First-principles data

crystal & space group & case & functional & remark & E$_{surf}$ [J/m^2] \\
\hline
NbCoSi & P4/nmm & (001)-oriented surface, thickness t = 18.5 Å & r²SCAN+rVV10 & doubtful: it includes the strain energy of another functional's geometry & 2.82 \\
SrMg$_2$Rh & R3m & (11-20)-oriented surface, thickness t = 4.6 Å & HISS & doubtful: it includes the strain energy of another functional's geometry & 0.54 \\
MoGeSi & P4/nmm & (100) surface, 3.4 Å film & PET-OMat-S (machine-learned potential) & - & 1.77 \\
NdTlSe$_2$ & R-3m & (11-20)-oriented surface, thickness t = 4.2 Å & GGA-PBEsol & not the ground state & 0.50 \\
YRh$_4$Ge$_2$ & P4$_2$/mnm & (001)-oriented surface, thickness t = 9.6 Å & GGA-PBEsol & - & 2.17 \\
ThPt2 & I4/mmm & (001) surface, 21.5 Å film & PET-MAD-S 1.6 (machine-learned potential) & - & 1.16 \\
Mg$_4$Pt$_5$Al & P4/mmm & (101)-oriented surface, thickness t = 8.6 Å & r²SCAN+SOC & doubtful: it includes the strain energy of another functional's geometry & 1.84 \\
ordered Zr$_{0.8}$Ti$_{0.2}$N & I4/m & (110)-oriented surface, thickness t = 5.0 Å & MACE-MPA-0 (machine-learned potential) & - & 2.19 \\
RuIrCuAl & P4mm & (110)-oriented surface, thickness t = 10.1 Å & HSE & doubtful: it includes the strain energy of another functional's geometry & 2.17 \\
NaMoF$_6$ & Fm-3m & (001)-oriented surface, thickness t = 4.2 Å & SOGGA & doubtful: it includes the strain energy of another functional's geometry & 0.08 \\
MnPt$_3$Cu & Cmcm & (001)-oriented surface, thickness t = 3.9 Å & GGA-PBEsol & not the ground state & 2.31 \\
La$_6$GeTe$_5$ & C2/m & (010)-oriented surface, thickness t = 13.5 Å & r²SCAN & - & 0.68 \\
ordered In$_{0.25}$Al$_{0.75}$P$_{0.5}$Sb$_{0.5}$ & P3m1 & (11-20)-oriented surface, thickness t = 8.3 Å & LDA & doubtful: it includes the strain energy of another functional's geometry & 0.64 \\
UPdIn & P-62m & (10-10)-oriented surface, thickness t = 6.2 Å & LDA & - & 1.72 \\
ScTaCo2Bi2 & Pmn21 & (100) surface, 8.6 Å film & GGA-PBEsol & - & 1.63 \\
PbCdSTe & R3m & (11-20)-oriented surface, thickness t = 8.4 Å & GGA-PBEsol & - & 0.28 \\
Na$_2$Li$_2$CaBi$_2$ & R-3m & (11-20)-oriented surface, thickness t = 4.9 Å & GGA-PBEsol & - & 0.48 \\
TiSi (titanium monosilicide) & Cmmm & (010)-oriented surface, thickness t = 8.3 Å & GGA-PBEsol & - & 1.39 \\
CoPd & P-3m1 & (10-10)-oriented surface, thickness t = 6.8 Å & WC & doubtful: it includes the strain energy of another functional's geometry & 2.23 \\
Ta$_2$RuAl$_3$ & P6$_3$/mmc & (10-10)-oriented surface, thickness t = 8.8 Å & HSEsol+SOC & doubtful: it includes the strain energy of another functional's geometry & 2.09 \\
Nb$_2$W & I4/mmm & (001)-oriented surface, thickness t = 19.4 Å & r²SCAN+SOC & - & 2.61 \\
ordered ZnS$_{0.4}$Se$_{0.2}$Te$_{0.4}$ & Cm & (010)-oriented surface, thickness t = 4.0 Å & r²SCAN & - & 0.29 \\
SrCu$_2$Sn & P6$_3$/mmc & (11-20)-oriented surface, thickness t = 8.8 Å & HSE & doubtful: it includes the strain energy of another functional's geometry & 0.86 \\
WFe$_5$Al$_4$ & P4/mmm & (110)-oriented surface, thickness t = 8.1 Å & r²SCAN & - & 1.61 \\